Calculated properties

| formula | space group | case | theory | result | lab value |
|---|---|---|---|---|---|
| Ag3ScI6 | P31m | - | r2SCAN meta-GGA | crystal density 4.96 g/cm³; decomposition energy ΔE_d (compound minus competing phases) 60 meV per atom; cohesive energy per atom 2.72 eV/atom | - |
| Hg3Sc2S6 | R-3 | - | r2SCAN+rVV10, with faces that a learned potential relaxed and DFT didn't | E_form of a 5 nm particle from MLFF-relaxed slabs not re-relaxed in DFT -0.892 eV/atom | - |
| Ni3(Se2O7)(SeO4)2 | C2/m | - | r2SCAN+U+rVV10 | calculated direct band gap 3.07 eV; calculated band gap in the presence of spin-orbit coupling 2.94 eV | - |
| Mn3Fe3Ga2 | Pmmm | - | r2SCAN meta-GGA | V/N 13.1 A^3/atom | - |
| Th4CN3(01-18) surface | R-3m | slab: large | BEEF-vdW, on RPBE's structures | BEEF-vdW hydrogen adsorption energy E_ads -0.48 eV; BEEF-vdW nitrogen adsorption energy E_ads -1.43 eV; BEEF-vdW adsorption energy of H relative to that of N 0.95 eV | - |
| Co2Ni3 | P4132 | - | r2SCAN meta-GGA | largest local moment 1.96 μ_B; μ_0M_s 1.26 T; absolute DOS spin polarization at E_F 73 %; energy of the lowest non-ferromagnetic order relative to the ferromagnetic state 145 meV per magnetic atom | Ni0.6Co0.4 (alloy, fcc, Fm-3m): saturation magnetisation = 1.16 T |
| Sc7Ga(AsO4)8 | C2/m | - | r2SCAN meta-GGA | modulus of rigidity (G) 53 GPa; E-modulus 133 GPa | - |
| Hf3Cd2N2 | R-3m | - | r2SCAN meta-GGA | net magnetization 0.00 μ_B/atom | - |
| Ta7MoN8 | Imm2 | - | r2SCAN meta-GGA | net magnetization 0.00 μ_B/atom | - |
| MoIr | P4/mmm | - | r2SCAN meta-GGA | modulus of rigidity (G) 195 GPa; E-modulus 489 GPa | - |
| Li4Sr4Ga3AlN8 | P-1 | - | r2SCAN meta-GGA | crystal density 4.65 g/cm³; decomposition energy ΔE_d (compound minus competing phases) 28 meV per atom; cohesive energy per atom 4.01 eV/atom | - |
| Ga12SbAs2P9 | Cm | - | r2SCAN+rVV10 | V/N 21.1 A^3/atom | - |